[transition-state theory on rev-vdW-DF2//r²SCAN+rVV10] bare Ru(0001), H2O adsorbed on a full inhibitor layer of trimethoxy(propyl)silane (bound by Si(nPr)(OMe)3 → SiC6H15O3* + ½ H2; 1.9 per nm²), 1.57 nm² cell, gas at 10 Pa (remark: r2SCAN+rVV10 missed its lab check on layers' densities and losses): log10 of the equilibrium fractional coverage by the intact molecule, ignoring reactions (250 °C) = -10.5